Computed values

Task: estimate the ωB97M-V//ωB97X-D3(BJ) result for the gas-phase dissociation GaMe2(NMe3)⁺ → GaMe2 + NMe3⁺ (remark: not checked against measurements).
Answer: ΔE_diss(0 K) 3.77 eV

Task: estimate the ωB97M-V//ωB97X-D3(BJ) result for the gas-phase dissociation GaMe2(acac)⁺ → GaMe(acac) + CH3⁺ (acac: acetylacetonato) (remark: not checked against measurements).
Answer: ΔE_diss(0 K) 4.93 eV

Q: What does ωB97M-V//ωB97X-D3(BJ) give for the gas-phase dissociation GeMe2Et⁻ → GeMeEt⁻ + CH3 (remark: not checked against measurements)?
A: The ΔE_diss(0 K) is 2.76 eV.

Q: What does ωB97M-V//ωB97X-D3(BJ) give for the gas-phase dissociation ZnEt(SiMe3)⁺ → Zn(SiMe3) + C2H5⁺ (remark: not checked against measurements)?
A: The ΔE_diss(0 K) is 3.23 eV.

Q: What does ωB97M-V//ωB97X-D3(BJ) give for the gas-phase dissociation WCl5(OEt)⁺ → WCl5⁺ + OEt (remark: not checked against measurements; a structure keeps a stray imaginary mode; the ion is at best metastable)?
A: The ΔE_diss(0 K) is 1.75 eV.

Q: What does ωB97M-V//ωB97X-D3(BJ) give for As(O)H⁻(g) → AsO(g) + H⁻(g) (remark: not checked against measurements)?
A: The ΔE_diss(0 K) is 3.03 eV.

Q: What does ωB97M-V//ωB97X-D3(BJ) give for the gas-phase dissociation Y(OMe)⁺ → Y⁺ + OCH3 (remark: not checked against measurements; a ground state's spin is unsure; spin-contaminated)?
A: The ΔE_diss(0 K) is 5.18 eV.

Q: What does ωB97M-V//ωB97X-D3(BJ) give for the gas-phase dissociation MoCl5(OH)⁺ (rearranged) → MoCl5⁺ + OH (remark: not checked against measurements)?
A: The ΔE_diss(0 K) is 2.43 eV.

Q: What does ωB97M-V//ωB97X-D3(BJ) give for the dissociation of gas-phase WClBr⁺ into WCl⁺ and Br (remark: not checked against measurements)?
A: The ΔE_diss(0 K) is 3.77 eV.

Q: What does ωB97M-V//ωB97X-D3(BJ) give for the gas-phase dissociation NbOBr2⁻ → NbBr2 + O⁻ (remark: not checked against measurements)?
A: The ΔE_diss(0 K) is 8.11 eV.

Q: What does ωB97M-V//ωB97X-D3(BJ) give for the gas-phase dissociation GaMe3(OMe2)⁻ (in loosely held pieces) → GaMe2(OMe2)⁻ (as loosely held pieces) + CH3 (remark: not checked against measurements; the ion is at best metastable; a dipole-bound anion wouldn't show in this basis)?
A: The ΔE_diss(0 K) is 2.03 eV.

Task: estimate the ωB97M-V//ωB97X-D3(BJ) result for the gas-phase dissociation EtCpH⁺ → EtCp⁺ + H (parent molecule: 1-ethylcyclopentadiene) (remark: not checked against measurements; a ground state's spin is unsure).
Answer: ΔE_diss(0 K) 3.54 eV

Q: What does ωB97M-V//ωB97X-D3(BJ) give for the dissociation of gas-phase TeOF4⁺ into TeF4⁺ and O (remark: not checked against measurements; unsure, as CCSD(T) disagrees)?
A: The ΔE_diss(0 K) is 1.94 eV.

Q: What does ωB97M-V//ωB97X-D3(BJ) give for the InCl + NH3⁺ product channel in the gas-phase dissociation of InCl(NH3)⁺ (remark: not checked against measurements)?
A: The ΔE_diss(0 K) is 2.42 eV.

Task: estimate the ωB97M-V//ωB97X-D3(BJ) result for the breakup of the free Ni(NH2)2⁻ ion into separated Ni(NH2) and NH2⁻ fragments (remark: not checked against measurements; a structure keeps a stray imaginary mode).
Answer: ΔE_diss(0 K) 3.85 eV

Q: What does ωB97M-V//ωB97X-D3(BJ) give for the gas-phase dissociation AlMe2(OH)⁻ → AlMe(OH)⁻ + CH3 (remark: not checked against measurements; the ion is at best metastable)?
A: The ΔE_diss(0 K) is 2.28 eV.

Q: What does ωB97M-V//ωB97X-D3(BJ) give for the gas-phase dissociation RhI2⁺ (rearranged) → RhI⁺ + I (remark: not checked against measurements; includes a large, rough spin-orbit shift; a ground state's spin is unsure)?
A: The ΔE_diss(0 K) is 1.44 eV.

Q: What does ωB97M-V//ωB97X-D3(BJ) give for the gas-phase reaction SnCl(NH2)2⁻ → Sn(NH2)2⁻ + Cl (remark: not checked against measurements)?
A: The ΔE_diss(0 K) is 4.78 eV.

Task: estimate the ωB97M-V//ωB97X-D3(BJ) result for the gas-phase dissociation Nb(NEt2)2⁺ (rearranged) → Nb(NEt2)⁺ (rearranged) + NEt2 (remark: not checked against measurements).
Answer: ΔE_diss(0 K) 3.75 eV

Q: What does ωB97M-V//ωB97X-D3(BJ) give for the gas-phase dissociation Ru(OMe)⁺ → Ru + OCH3⁺ (rearranged) (remark: not checked against measurements; an atom's spin-orbit lowering may be too small)?
A: The ΔE_diss(0 K) is 2.75 eV.

Task: estimate the ωB97M-V//ωB97X-D3(BJ) result for the gas-phase dissociation Hf(NMe2)2(OEt)⁻ → Hf(NMe2)2 + OEt⁻ (remark: not checked against measurements).
Answer: ΔE_diss(0 K) 3.47 eV

Task: estimate the ωB97M-V//ωB97X-D3(BJ) result for the gas-phase dissociation ZrCl3(NEtMe)⁺ → ZrCl3 + NEtMe⁺ (rearranged) (remark: not checked against measurements).
Answer: ΔE_diss(0 K) 0.57 eV

Task: estimate the ωB97M-V//ωB97X-D3(BJ) result for the gas-phase fragmentation [Ir(NO)]⁺ → Ir⁺ + NO (remark: not checked against measurements; unsure, as CCSD(T) disagrees; includes a large, rough spin-orbit shift; the double hybrid and the other functionals disagree; a ground state's spin is unsure).
Answer: ΔE_diss(0 K) 3.15 eV

Q: What does ωB97M-V//ωB97X-D3(BJ) give for the gas-phase dissociation TiCp(OMe)3⁻ → TiCp(OMe)2 + OCH3⁻ (remark: not checked against measurements)?
A: The ΔE_diss(0 K) is 2.59 eV.

Task: estimate the ωB97M-V//ωB97X-D3(BJ) result for the gas-phase dissociation WCpH⁺ → WCp + H⁺ (remark: not checked against measurements; a ground state's spin is unsure; a structure keeps a stray imaginary mode).
Answer: ΔE_diss(0 K) 10.77 eV

Q: What does ωB97M-V//ωB97X-D3(BJ) give for the gas-phase dissociation GeMe(CF3)⁻ → GeMe + CF3⁻ (remark: not checked against measurements)?
A: The ΔE_diss(0 K) is 2.37 eV.

Task: estimate the ωB97M-V//ωB97X-D3(BJ) result for NiI(NH2)⁻(g) → Ni(NH2)(g) + I⁻(g) (remark: not checked against measurements).
Answer: ΔE_diss(0 K) 2.20 eV

Q: What does ωB97M-V//ωB97X-D3(BJ) give for the gas-phase dissociation W(O)Me⁻ → WO + CH3⁻ (remark: not checked against measurements; a ground state's spin is unsure)?
A: The ΔE_diss(0 K) is 4.01 eV.

Task: estimate the ωB97M-V//ωB97X-D3(BJ) result for the gas-phase dissociation AlH3(NMe3)⁺ → AlH3 + NMe3⁺ (remark: not checked against measurements).
Answer: ΔE_diss(0 K) 0.46 eV

Task: estimate the ωB97M-V//ωB97X-D3(BJ) result for the gas-phase dissociation TeCl(NMe2)⁻ → TeCl + NMe2⁻ (remark: not checked against measurements).
Answer: ΔE_diss(0 K) 2.96 eV

Q: What does ωB97M-V//ωB97X-D3(BJ) give for the gas-phase dissociation nPr⁺ (rearranged) → C2H5 + CH2⁺ (parent molecule: propyl radical) (remark: not checked against measurements)?
A: The ΔE_diss(0 K) is 7.38 eV.

Q: What does ωB97M-V//ωB97X-D3(BJ) give for SiCl2BrI⁻(g) → SiCl2Br(g) + I⁻(g) (remark: not checked against measurements)?
A: The ΔE_diss(0 K) is 1.43 eV.